Computed values

Calculations on the reaction Ru(tmm)(CO)3 → Ru(tmm)(CO)2* + CO (Ru(tmm)(CO)3 = tricarbonyl(trimethylenemethane)ruthenium) at a full inhibitor layer of butylphosphonic acid (bound by BuPO3H2 + OH* → PC4H10O3* + H2O; 4.5 per nm²), less one molecule per cell, on hydroxylated monoclinic ZrO2(-111), with 4.5 bridging OH per nm² (1.33 nm² cell) with r2SCAN+rVV10 (remark: not checked against measurements; a surface atom is drawn up, over an unknown barrier; from a constrained structure, not a true saddle; the reference layer relaxed to a lower form) yield a transition-state energy (relative to the separated reactants) of 5.69 eV, an activation barrier (from the adsorbed state) of 6.28 eV and a shift of the transition-state energy by the inhibitor (inhibited less uninhibited surface, each at its best site) of 4.99 eV.
With PBE0-D3(BJ)//ωB97X-D3(BJ), we obtain for gaseous ZnMe(dmae) (name: (2-dimethylaminoethoxo)(methyl)zinc) (remark: not checked against measurements) a vertical ionization energy of 8.45 eV and an adiabatic ionization energy (the cation is rearranged) of 7.46 eV.
Calculations on aluminum- and silicon-doped Pca2_1 Hf0.5Zr0.5O2 with the two dopants on 12.5% and 6.25% of the cation sites respectively and 3.12% of the O sites vacant for charge compensation (stress-free, one quasi-random Hf13Zr13Al4Si2O62 cell, single domain, axis 1 the long one and 3 along the polarization as counted from fluorite) with r2SCAN+rVV10 (remark: not checked against measurements; the polar phase is strongly distorted; uncertain, as one strain is very soft; functionals disagree widely) yield a piezoelectric constant d33 of -4.4 pm/V.
Calculations on the polar Pca2₁ phase of ZrO2 with 12.5 cat.% Sc and 12.5 cat.% Nb (stress-free, one quasi-random Zr24Sc4Nb4O64 cell) with r2SCAN yield a mean static permittivity (at fixed strain) of 27.6, a static permittivity along the long axis a (at fixed strain) of 23.1, a static permittivity along b (at fixed strain) of 29.8 and a static permittivity along the polar axis c (at fixed strain) of 30.0.
With r2SCAN ΔSCF, we obtain for the F_i–Sn_Ga center in wurtzite GaN (charge 0, atom: Sn with 1 F at 2.04 Å and 4 N at 2.06 to 2.10 Å, part of the defect) (remark: such values missed their lab check, which had only other elements) a core-level Sn 3d binding-energy shift (relative to Sn on Ga's site at charge +1) of -0.61 eV, an initial-state part of the Sn 3d shift (relative to Sn on Ga's site at charge +1) of -0.66 eV and a final-state (screening) part of the Sn 3d shift (relative to Sn on Ga's site at charge +1) of 0.05 eV.
Calculations on AlH3 adsorbed on Al/Sc-terminated Al3Sc(111) with detailed balance with unit sticking on RPBE//rev-vdW-DF2 (remark: the same calculation in rev-vdW-DF2 missed its lab check on binding energies; some starts fell apart, so it may be short-lived) yield a log10 of the desorption rate constant in s⁻¹ (200 °C) of 1.4, a log10 of the desorption rate constant in s⁻¹ (300 °C) of 3.9 and a log10 of the desorption rate constant in s⁻¹ (400 °C) of 5.7.
With ωB97M-V//ωB97X-D3(BJ), we obtain for the gas-phase dissociation InH(OtBu) → In(OtBu) + H (remark: not checked against measurements) a bond dissociation energy at 0 K of 0.92 eV.
With PBEsol, we obtain for an asymmetric GB with boundary planes (1 2 0) and (-1 5 0) and misorientation angle 60° in C54-structured TiSi2 (with a the shortest axis and c the longest) (remark: not checked against measurements) a grain boundary energy of 0.95 J/m².